the aqueous cleavage of the Si-H bond of SiH(GeH3)(OH)-H (a cluster model of SiGe) by HF2⁻, 3 further explicit waters, etchant at 1 mol/L, associative path | ωB97M-V/SMD//B3LYP-D4 (remark: this method missed its lab check) | Gibbs energy barrier at 25 °C (largest rise from the reactants or any minimum reached first): 57.8 kJ/mol | log10 of the Eyring rate per bond in s⁻¹ (25 °C, 1 mol/L of etchant): 2.7 | log10 of the second-order Eyring rate constant per bond in L mol⁻¹ s⁻¹ (25 °C, dilute limit): 2.7
aqueous cleavage of the Sn-O bond of Sn(CH3)(OH)2-OSn(OH)2CH3 (a cluster model of a tin-oxo resist) by HF2⁻ with NH4⁺, 3 extra explicit H2O, [preassociated etchant] = 1 M, via initial coordination of the entering group to the metal | PBE0-D3(BJ)/SMD//B3LYP-D4 (remark: this method missed its lab check; the metal has fewer neighbors than in many solids, so may react far more easily than its film; the metal may hold too few waters; ωB97M-V's barriers on metals are below measured ones; forms with a further bridge, which can be much lower, were left out) | Gibbs energy barrier at 25 °C (largest rise from the reactants or any minimum reached first): 27.8 kJ/mol | log10 of the Eyring rate per bond in s⁻¹ (25 °C, 1 mol/L of preassociated etchant): 7.9
reaction of the HF2⁻ anion with SiF3–OSiH3 (model compound for SiO2) that cleaves the Si–O linkage in water, 1 extra explicit H2O, etchant concentration 1 mol/L, stepwise via adduct | PBE0-D3(BJ)/SMD//B3LYP-D4 (remark: this method missed its lab check; with so few waters the barrier may be far off) | Gibbs energy barrier at 25 °C (largest rise from the reactants or any minimum reached first): 32.6 kJ/mol | log10 of the Eyring rate per bond in s⁻¹ (25 °C, 1 mol/L of etchant): 7.1
cleavage of the Si–O bond in the Ga silicate model cluster SiF3-OGa(OH)2(H2O) by aqueous HF2⁻, microsolvated by 3 extra waters, 1 mol/L etchant, associative route, not the most favorable path found | ωB97M-V/SMD//B3LYP-D4 (remark: this method missed its lab check; the metal has fewer neighbors than in many solids, so may react far more easily than its film; the metal may hold too few waters; forms with a further bridge, which can be much lower, were left out) | Gibbs energy barrier at 25 °C (largest rise from the reactants or any minimum reached first): 51.8 kJ/mol